First-principles data

r2SCAN predicts that La3Co2Al3 (space group C2/m, #12) has a C_abs/V of a small sphere in water (400–700 nm) of 14 μm²/μm³ and a C_abs/V of a small sphere in water (700–1350 nm) of 5.1 μm²/μm³.

r2SCAN gives ScHf6N8 (space group Fm-3m, #225) a C_abs/V of a small sphere in water (400–700 nm) of 19 μm²/μm³ and a C_abs/V of a small sphere in water (700–1350 nm) of 24 μm²/μm³.

r2SCAN gives Hf3Zr3CoAs2 (space group P-62m) a C_abs/V of a small sphere in water (400–700 nm) of 14 μm²/μm³ and a C_abs/V of a small sphere in water (700–1350 nm) of 4.2 μm²/μm³.

r2SCAN predicts that Mg5RhAg (space group P4/mmm, #123) has a C_abs/V of a small sphere in water (400–700 nm) of 20 μm²/μm³ and a C_abs/V of a small sphere in water (700–1350 nm) of 3.1 μm²/μm³.

r2SCAN predicts that CaPtAs (space group I41md, #109) has a C_abs/V of a small sphere in water (400–700 nm) of 23 μm²/μm³ and a C_abs/V of a small sphere in water (700–1350 nm) of 9.3 μm²/μm³.

r2SCAN gives Sr3MgIn2 (space group P4/mmm, #123) a C_abs/V of a small sphere in water (400–700 nm) of 32 μm²/μm³ and a C_abs/V of a small sphere in water (700–1350 nm) of 7.0 μm²/μm³.

r2SCAN gives YTi2 (space group Cmcm, #63) a C_abs/V of a small sphere in water (400–700 nm) of 14 μm²/μm³ and a C_abs/V of a small sphere in water (700–1350 nm) of 4.4 μm²/μm³.

r2SCAN predicts that LaPdCuAl5 (space group Imm2, #44) has a C_abs/V of a small sphere in water (400–700 nm) of 12 μm²/μm³ and a C_abs/V of a small sphere in water (700–1350 nm) of 4.6 μm²/μm³.

r2SCAN gives Sc2RhPd5 (space group Pbam, #55) a C_abs/V of a small sphere in water (400–700 nm) of 9.3 μm²/μm³ and a C_abs/V of a small sphere in water (700–1350 nm) of 6.7 μm²/μm³.

r2SCAN predicts that SrNi3Cu9 (space group C2/m, #12) has a C_abs/V of a small sphere in water (400–700 nm) of 19 μm²/μm³ and a C_abs/V of a small sphere in water (700–1350 nm) of 5.0 μm²/μm³.

r2SCAN gives HfTi5 (space group P-62m, #189) a C_abs/V of a small sphere in water (400–700 nm) of 12 μm²/μm³ and a C_abs/V of a small sphere in water (700–1350 nm) of 3.7 μm²/μm³.

r2SCAN gives Ti5SiSb3 (space group P63/mcm, #193) a C_abs/V of a small sphere in water (400–700 nm) of 15 μm²/μm³ and a C_abs/V of a small sphere in water (700–1350 nm) of 5.4 μm²/μm³.